## tetragonal YNi2Zn4(001) surface (P4_2/mnm, No. 136), thickness t = 6.0 Å
LDA results
remark: doubtful: it includes the strain energy of another functional's geometry
surface energy: 2.02 J/m2

## tetragonal Zr2NbIn(110) surface (P4/mmm, No. 123), thickness t = 12.4 Å
HSE06 results
remark: doubtful: it includes the strain energy of another functional's geometry
surface energy: 1.77 J/m2

## monoclinic Ti2CoIn(100) surface (C2/m, No. 12), thickness t = 6.2 Å
PET-OMat-S (machine-learned potential) results
surface energy: 1.51 J/m2

## Ir2AuSi2 (I4/mmm), (101) surface, 6.9 Å film
r²SCAN+SOC results
remark: doubtful: it includes the strain energy of another functional's geometry
surface energy: 2.08 J/m2

## tetragonal Ba2AgSbO6(100) surface (I4/m, No. 87), thickness t = 8.4 Å
r²SCAN+D4 results
surface energy: 1.22 J/m2

## trigonal Y2CN2O2(11-20) surface (P-3m1, No. 164), thickness t = 5.5 Å
r²SCAN+rVV10 results
surface energy: 1.29 J/m2

## Zr6C3N2 (C2/m), (110) surface, 14.1 Å film
HSE06 results
remark: doubtful: it includes the strain energy of another functional's geometry
surface energy: 2.61 J/m2

## monoclinic La6GeSe5(010) surface (C2/m, No. 12), thickness t = 19.3 Å
SOGGA results
remark: doubtful: it includes the strain energy of another functional's geometry
surface energy: 0.91 J/m2

## tetragonal CaSc2Pd2(100) surface (P4/mbm, No. 127), thickness t = 7.8 Å
PET-MAD-S 1.6 (machine-learned potential) results
surface energy: 1.17 J/m2

## hexagonal SrAuAs(11-20) surface (P-6m2, No. 187), thickness t = 11.0 Å
r²SCAN+rVV10 results
remark: doubtful: it includes the strain energy of another functional's geometry
surface energy: 0.96 J/m2

## ZrCuGa (Pnma), (100) surface, 6.5 Å film
r²SCAN+SOC results
remark: doubtful: it includes the strain energy of another functional's geometry
surface energy: 2.12 J/m2

## Fe2Ir (Cmcm), (001) surface, 8.0 Å film
r²SCAN results
remark: not the ground state; doubtful: it includes the strain energy of another functional's geometry
surface energy: 1.30 J/m2

## tetragonal LaBi3(100) surface (I4/mmm, No. 139), thickness t = 7.1 Å
HSE06 results
remark: doubtful: it includes the strain energy of another functional's geometry
surface energy: 0.61 J/m2

## hexagonal Zr2V3Pt(10-10) surface (P6_3/mmc, No. 194), thickness t = 13.2 Å
r²SCAN+SOC results
remark: doubtful: it includes the strain energy of another functional's geometry
surface energy: 2.45 J/m2

## Sr3Ti2O6 (I4/mmm), (101) surface, 3.8 Å film
PBEsol results
surface energy: 1.03 J/m2

## Ba3LaO4 (C2/m), (010) surface, 9.4 Å film
PBEsol results
surface energy: 0.86 J/m2

## HfZrN2 (P63/mmc), (11-20) surface, 4.8 Å film
HSE06 results
remark: doubtful: it includes the strain energy of another functional's geometry
surface energy: 2.71 J/m2

## monoclinic Cs2HfCl4Br2(100) surface (C2/m, No. 12), thickness t = 12.7 Å
HSE06 results
surface energy: 0.08 J/m2

## monoclinic YAgS2(100) surface (C2, No. 5), thickness t = 6.6 Å
PBEsol results
surface energy: 0.54 J/m2

## cubic BaMg3(110) surface (Fm-3m, No. 225), thickness t = 5.5 Å
r²SCAN+SOC results
remark: doubtful: it includes the strain energy of another functional's geometry
surface energy: 0.44 J/m2

## tetragonal HfTiN2(001) surface (I4_1/amd, No. 141), thickness t = 8.7 Å
r²SCAN results
surface energy: 1.62 J/m2

## rhombohedral CsLaSTe(11-20) surface (R3m, No. 160), thickness t = 11.2 Å
r²SCAN results
surface energy: 0.46 J/m2

## rhombohedral Ba4SiGe(11-20) surface (R-3m, No. 166), thickness t = 11.1 Å
SevenNet-l3i5 (machine-learned potential) results
surface energy: 0.17 J/m2

## monoclinic CuSnSbSe3(001) surface (P2_1/m, No. 11), thickness t = 8.7 Å
HISS results
remark: doubtful: it includes the strain energy of another functional's geometry
surface energy: 0.04 J/m2

## tetragonal palladium silicide (Pd2Si) (P4/nmm, No. 129), (100) face, thickness t = 7.4 Å
r²SCAN results
surface energy: 1.36 J/m2

## rhombohedral CoNi3Cu4(11-20) surface (R3m, No. 160), thickness t = 6.2 Å
r²SCAN+rVV10 results
remark: doubtful: it includes the strain energy of another functional's geometry
surface energy: 2.48 J/m2

## AgInSn (R3m), (11-20) surface, 5.0 Å film
MACE-MPA-0 (machine-learned potential) results
surface energy: 0.38 J/m2

## TaCoAl2 (P4/mmm), (110) surface, 12.0 Å film
HSE06 results
remark: doubtful: it includes the strain energy of another functional's geometry
surface energy: 1.56 J/m2

## tetragonal IrRh4In5(110) surface (P4/mmm, No. 123), thickness t = 8.8 Å
HSE06 results
remark: doubtful: it includes the strain energy of another functional's geometry
surface energy: 1.39 J/m2

## monoclinic Tl2RuCl2Br4(110) surface (C2/m, No. 12), thickness t = 11.3 Å
r²SCAN results
surface energy: 0.08 J/m2

## tetragonal Ru4Ir4Co(100) surface (I4/mmm, No. 139), thickness t = 8.0 Å
r²SCAN results
remark: doubtful: it includes the strain energy of another functional's geometry
surface energy: 3.06 J/m2

## Li2CdSb (Fm-3m), (110) surface, 9.5 Å film
MS-PBEl results
remark: doubtful: it includes the strain energy of another functional's geometry
surface energy: 0.45 J/m2